| crystal | system | functional | remark | result |
|---|---|---|---|---|
| CoSi2/Si (110) stack, with Er segregated at the interface | - | r2SCAN with HSE06 band edges | this method failed its lab check; 4f levels left out | electron barrier 0.42 eV; hole barrier 0.70 eV |
| 2L-CrCl3 (SG 12) | - | r2SCAN+rVV10 | - | work of separation 0.196 J/m²; shear stiffness 9.7 GPa/nm; gap between the layers' outermost nuclei 3.106 Å |
| Tm/ZnTe (001) stack | - | r2SCAN with HSE06 band edges | this method failed a lab check: a barrier's change between two contacts on one III–V crystal; this method failed a lab check: a barrier's change between two nitrides or other such compounds on Si or Ge; 4f levels left out | electron barrier 0.60 eV; hole barrier 1.36 eV |
| Si(111)/CoSi2(111) heterointerface of type B with Sb atoms occupying Si sites | areal density 1.95 × 10¹⁴ cm⁻² | r²SCAN | the contact is strongly strained; a lone dopant may differ; an idealized interface; this method failed its lab check | energy relative to the main interface site (in place of Si, in the interior of Si) 0.84 eV; energy relative to the main interface site (in place of Si, in the sixth atomic layer of Si) 0.74 eV; energy relative to the main interface site (in place of Si, in the third atomic layer of Si) 0.54 eV; energy relative to the main interface site (in place of Si, in the second atomic layer of Si) 0.00 eV; energy relative to the main interface site (in place of Si, in the first atomic layer of Si) 0.19 eV; energy relative to the main interface site (in place of Si, in the interior of CoSi2) 1.15 eV |